{"compound": "Ta5W4Mo", "space_group": "P4/mmm", "system": "+3% uniaxial strain along [110]", "method": "PET-MAD-S 1.6 (machine-learned potential)", "strain energy [meV atom⁻¹]": 7.115, "tension-positive uniaxial stress [GPa]": 4.707}
{"compound": "CsNaMgCdBi₂", "space_group": "Pmm2, No. 25", "method": "r²SCAN+SOC", "remark": "doubtful: it includes the strain energy of another functional's geometry", "formation energy per atom [eV per atom]": -0.45}
{"compound": "Ba2ScAgO4", "space_group": "P4/mmm", "method": "r2SCAN meta-GGA", "second-order elastic constant C13 [GPa]": 45.18, "second-order elastic constant C33 [GPa]": 194.9, "second-order elastic constant C44 [GPa]": 15.20, "Poisson's ratio (Voigt–Reuss–Hill average)": 0.326, "aggregate compressional wave velocity VP [km s⁻¹]": 4.947, "transverse sound velocity vt of the polycrystalline aggregate [km s⁻¹]": 2.514}
{"compound": "Rb₄KNaLi₂Te₄", "space_group": "I4̄2m, No. 121", "method": "PET-OMat-S (machine-learned potential)", "second-order elastic constant C44 [GPa]": 3.99, "Poisson's ratio (Voigt–Reuss–Hill average)": 0.330, "aggregate compressional wave velocity VP [km s⁻¹]": 2.613, "transverse sound velocity vt of the polycrystalline aggregate [km s⁻¹]": 1.317, "θD from the mean sound velocity [K]": 130.7}
{"compound": "MgHg₂ZnTe₄", "space_group": "R3m, No. 160", "method": "DFT (PBEsol)", "volume per atom [A^3/atom]": 32.6}
{"compound": "CS₂", "space_group": "Pbcn, No. 60", "method": "r²SCAN+D3(BJ)", "calculated energy band gap [eV]": 3.07}
{"compound": "Ta₂Ti₂WRu₃", "space_group": "P4mm, No. 99", "method": "r2SCAN meta-GGA", "bulk modulus B0 [GPa]": 237}
{"compound": "Y₈C₂BiPb₃", "space_group": "Amm2, No. 38", "system": "under biaxial strain of -0.8% in the (001) plane", "method": "r2SCAN meta-GGA", "unit cell dimension a [Å]": 6.768, "cell parameter along the b axis [Å]": 6.768, "lattice constant c [Å]": 16.05, "crystal density [g/cc]": 7.074, "mean nearest-neighbour distance [Å]": 2.661, "smallest first-neighbour distance of bismuth [Å]": 3.212}
{"compound": "CsZn₂I₅", "space_group": "C2, No. 5", "method": "DFT (PBEsol)", "remark": "doubtful", "hole effective mass (harmonic mean over directions) [m_0]": 0.804}
{"compound": "Sc4InC2Pb", "space_group": "P-6m2", "method": "PET-OMAD-S (machine-learned potential)", "volume per atom [A^3/atom]": 18.3}
{"compound": "SrSbAsO₆", "space_group": "P312, No. 149", "system": "sheared by +3% between the [11̄00] and [0001] axes", "method": "DFT (PBEsol)", "median optical transition energy [eV]": 9.427, "strain energy [meV atom⁻¹]": 1.667, "shearing stress (τ) [GPa]": 1.309}
{"compound": "YScSe₂O₆F₂", "space_group": "Pm, No. 6", "system": "under biaxial strain of -0.8% in the (010) plane", "method": "DFT (PBEsol)", "hole effective mass (harmonic mean over directions) [m_0]": 1.645, "strain energy [meV atom⁻¹]": 1.128, "half-trace of the in-plane stress tensor (compression negative) [GPa]": -1.336}
{"compound": "CaNbB₄", "space_group": "P6/mmm, No. 191", "method": "HSE06 hybrid DFT", "calculated energy band gap [eV]": 0.00}
{"compound": "Rh₂Pt₃Cu₂", "space_group": "R3m, No. 160", "method": "DFT (PBEsol)", "crystal density [g/cc]": 15.93, "mean nearest-neighbour distance [Å]": 2.611, "unit cell dimension a [Å]": 2.700, "lattice constant c [Å]": 45.48, "average distance from the Rh site to its 12 nearest neighbors [Å]": 2.694}
{"compound": "Ge₂SeTe", "system": "2D sheet", "method": "DFT-LDA", "CBM effective mass [m_0]": 0.10}
{"compound": "CoRu", "space_group": "P3̄m1, No. 164", "method": "HSE06 hybrid DFT", "remark": "doubtful", "formation energy per atom [eV per atom]": -0.04}